{"compound": "Si jump via Si(0)–Si(I)–O in (111) Si/SiO₂ interface model A (entry no. 18: r_Si–Si = 2.39 Å, θ_Si–O–Si = 135°)", "method": "PET-MAD (a learned potential)", "ΔEf referenced to the same atom in the Si crystal [eV]": 2.81, "E_mig [eV]": 0.24}
{"compound": "B-doped a-Ti₀.₅₀Si₀.₅₀/Si contact (sample 21, dopant on Si site 1 in plane 3, with 4 Si neighbors)", "method": "DFT (r2SCAN)", "excess volume introduced by the dopant [Å^3]": -12.8, "residual energy after dopant removal [eV]": 0.0016, "absolute value of the volume change that persists after the dopant is removed [Å^3]": 0.25}
{"compound": "N migration along the Si⁰-Si²⁺-O path at the Si(001)/SiO₂ interface under -1.2% strain (model B, entry 35, Si-Si bond length 2.42 Å, Si-O-Si bond angle 145°)", "method": "PET-MAD (a learned potential)", "reaction energy of the hop [eV]": 4.00, "E_mig [eV]": 4.86}
{"compound": "oxygen adlayer on a Mo(110) slab strained by +0.8%", "method": "PET-MAD (a learned potential)", "O adsorption energy at 1/4 ML coverage [eV]": -5.10, "adsorption energy of oxygen on increasing the coverage from 1/4 to 1/2 ML [eV]": -4.85, "incremental adsorption energy of O from 1/2 to 1 ML coverage [eV]": -4.24, "vertical vibrational frequency of oxygen at a coverage of 1/4 monolayer [cm-1]": 473}
{"compound": "substitutional phosphorus on silicon site 1 of the film, surrounded by 2 Ge and 2 Si atoms, in sample 11 of an amorphous Ti₀.₅₀(Si,Ge)0.50 contact to Si₀.₅Ge₀.₅", "method": "r2SCAN (VASP, relaxed)", "E_seg relative to the bulk [eV]": -1.02, "electron barrier height shift [eV]": -0.112, "excess volume introduced by the dopant [Å^3]": -1.15}
{"compound": "P-doped a-Co₀.₅₀Si₀.₅₀/Si contact (sample 1, dopant on Si site 1 in plane 5, with 4 Si neighbors)", "method": "a tunnelling model on HSE06 with spin–orbit coupling", "log10(contact resistivity in ohm-cm²)": -9.38}
{"compound": "B hopping along Si⁰-Si²⁺-O at a Si(001)/SiO2 interface, model B (entry 55: Si-Si 2.36 Å, Si-O-Si 153°) at +6.0% strain", "method": "PET-MAD (a learned potential)", "reaction energy of the hop [eV]": -0.413, "E_mig [eV]": 0.0781}
{"compound": "atomic oxygen on the Tc monolayer supported on Ru(0001)", "method": "HSE06 (our DFT code)", "O adsorption energy at 1/4 ML coverage [eV]": -3.57, "adsorbate-induced work function change at 1/4 ML [eV]": 0.10}
{"compound": "formation of H₃Si–Al(CH₃)–PH₂ from Al(CH₃) and H₃Si–PH₂ by insertion", "method": "MP2 (PySCF, basis: jun-cc-pV(Q+d)Z)", "prereactive complex binding energy [kJ mol⁻¹]": 14.76, "activation barrier for insertion [kJ mol⁻¹]": 40.36, "reaction energy ΔE [kJ mol⁻¹]": -148.47}
{"compound": "(112̄1) grain boundary of ruthenium", "method": "LDA (Quantum ESPRESSO, on a learned potential's structure)", "interfacial energy of the grain boundary [J/m²]": 1.09}
{"compound": "Pb jump along the O-Si⁴⁺-O unit around site 28 (Si-O-Si bond angles of 158° and 135°) in model D of the Si(110)-SiO₂ interface", "method": "PET-MAD (a learned potential)", "ΔEf referenced to the same atom in the Si crystal [eV]": 3.34, "E_mig [eV]": 0}
{"compound": "a Σ5(210) grain boundary in Co with C for its tight atom, in a 4-fold cell", "method": "PET-OMATPES (a learned potential)", "E_seg per defect [eV]": 0.196, "interfacial energy of the grain boundary [J/m²]": 1.55, "excess volume [Å]": 0.272}
{"compound": "Ga for Si in plane 2 (site 2, with 4 Si as neighbours) at a contact of amorphous Ti0.33Si0.67 on Si, sample 2", "method": "PET-MAD (a learned potential, unrelaxed)", "E_seg relative to the bulk [eV]": -0.239}
{"compound": "Ge hopping along Si³⁺-O-Si⁴⁺ at a Si(110)/SiO2 interface, model D (across 28: Si-O-Si 158°)", "method": "PET-MAD (a learned potential)", "ΔEf referenced to the same atom in the Si crystal [eV]": 4.18, "reaction energy of the hop [eV]": -0.0453}
{"compound": "sample 9 of silicon contacted by amorphous Ti₀.₅₀Si₀.₅₀ with the Si atom at site 4 of plane 3 (adjacent to 1 Ti and 4 Si) replaced by In", "method": "r2SCAN (VASP, relaxed, spin orbit: False)", "E_seg relative to the bulk [eV]": -1.53, "electron barrier height shift [eV]": 0.348, "excess volume introduced by the dopant [Å^3]": 9.02}
{"compound": "oxygen on a monolayer of V on W(110)", "method": "PET-MAD (a learned potential)", "O adsorption energy at 1/4 ML coverage [eV]": -6.31, "adsorption energy of oxygen on increasing the coverage from 1/4 to 1/2 ML [eV]": -5.96, "incremental adsorption energy of O from 1/2 to 1 ML coverage [eV]": -5.03, "vertical vibrational frequency of oxygen at a coverage of 1/4 monolayer [cm-1]": 497}
{"compound": "Cu Σ5(310) grain boundary with substitutional S at the tight site", "method": "LDA (SIESTA, on a learned potential's structure, single-ζ)", "specific resistance AR [fΩ m²]": 0.792}
{"compound": "the insertion of InI into H3Si-SnH3", "method": "CCSD(T) at the basis limit", "activation barrier for insertion [kJ mol⁻¹]": 141.67, "reaction energy ΔE [kJ mol⁻¹]": -8.53, "singlet–triplet separation of the inserting reagent [kJ mol⁻¹]": 289.02}
{"compound": "O hopping along O-Si⁴⁺-O in amorphous SiO2, model G (around 60: Si-O-Si 130° and 148°)", "method": "PET-MAD (a learned potential)", "reaction energy of the hop [eV]": -1.05, "E_mig [eV]": 1.22}
{"compound": "S hopping along Sn(for Si¹⁺)-Se(for O)-Ge(for Si⁴⁺) at a Si(111)/SiO2 interface, model C (across 32: Si-O-Si 144°)", "method": "PET-MAD (a learned potential)", "reaction energy of the hop [eV]": -0.0532, "E_mig [eV]": 0.119}
{"compound": "formation of H₃Si–SiH(SiH₃)–PH₂ from SiH(SiH₃) and H₃Si–PH₂ by insertion", "method": "CCSD(T) (PySCF, basis: jun-cc-pV(T+d)Z, threshold: 3e-05)", "prereactive complex binding energy [kJ mol⁻¹]": 107.74, "activation barrier for insertion [kJ mol⁻¹]": -24.11, "reaction energy ΔE [kJ mol⁻¹]": -230.30}
{"compound": "As-for-Ge substitution at plane 2, site 3 (1 Ge + 3 Si coordination) in a-Ti₀.₅₀(Si,Ge)0.50-on-Si₀.₅Ge₀.₅ contact sample 11", "method": "r2SCAN (VASP, relaxed)", "E_seg relative to the bulk [eV]": -0.597, "electron barrier height shift [eV]": -0.674, "excess volume introduced by the dopant [Å^3]": 0.414}
{"compound": "He diffusing by the O-Si⁴⁺-O route at the (111)-oriented Si/SiO₂ boundary with -1.5% applied strain (structure E, around site 1, 121° and 128° Si-O-Si bridges)", "method": "PET-MAD (a learned potential)", "ΔEf referenced to the same atom in the Si crystal [eV]": -1.03, "E_mig [eV]": 0.305}
{"compound": "(202̄1) ruthenium grain boundary decorated with sulfur in interstice 1 and oxygen in interstice 2", "method": "LDA (SIESTA, on a learned potential's structure, single-ζ)", "specific resistance AR [fΩ m²]": 0.8285}